At the DFT (PBEsol) level, ordered InP0.4As0.4Sb0.2 (R3m, rhombohedral) shows a formation energy of -0.14 eV per atom.

At the DFT (PBEsol) level, zinc-blende gallium nitride (ε_biax = +3% in the (001) plane) shows a ρ_calc of 5.963 g/cc, a mean nearest-neighbor separation of 1.965 Å, a shortest Ga–neighbor distance in the first coordination shell of 1.965 Å, a longest Ga–X distance (X = first-shell neighbor) of 1.965 Å and a strain along the (001) plane normal of -3.403 %. Experiment gives unstrained GaN (zincblende, F-43m) a density of 6.095 g/cm³.